crystal & symmetry & system & functional & remark & result \\
\hline
Ta4Ir5Zn & P4/mmm & - & PET-OMat-S (machine-learned potential) & - & bulk elastic modulus 237 GPa \\
Hf3ZrO8 & I-42m & In substituting for Hf (site 2 of 2), 1 in 12 & rSCAN & - & calculated maximum bandgap in the neighbourhood of the Fermi energy 4.863 eV; calculated energy gap between occupied and unoccupied states 0.000 eV \\
Y$_2$Au$_3$Zn$_4$Al & No. 21 & substitutional cadmium on the gold site (CdAu) (8-fold site), 1 in 9 & PBEsol & - & electronic DOS in a window of about ±0.4 eV centered on the Fermi energy 0.456 states/eV per atom \\
La$_2$Mo$_2$C$_3$ & No. 12 & - & r²SCAN & - & formation energy from the elements -0.33 eV/atom \\
B2 MnPd & Pm-3m & Ir substituting for Pd, 1 in 16 & LDA & - & electronic DOS in a window of about ±0.4 eV centered on the Fermi energy 0.674 states/eV per atom; total magnetic moment per cell 0.001 μ_B; highest spin magnetic moment among all atomic sites 3.709 μ_B \\
Ba$_2$LaFe$_3$O$_9$ & No. 164 & neutral iron monovacancy (VFe) (site 2 of 2), 45-atom cell & HSE06 & - & electronic DOS in a window of about ±0.4 eV centered on the Fermi energy 0.051 states/eV per atom; spin polarization near E$_F$ 99.77 %; total magnetic moment per cell 31 μ_B; highest spin magnetic moment among all atomic sites 3.653 μ_B \\
Mg4YPt2 & P42/mnm & (001) surface, 8.9 Å film & vdW-DF & doubtful & electronic DOS in a window of about ±0.2 eV centered on the Fermi energy 0.506 states/eV per atom \\
BaMgGa & No. 129 & substitutional silver on the magnesium site (AgMg), 1 in 8 & PBEsol & - & substitution energy 0.18 eV \\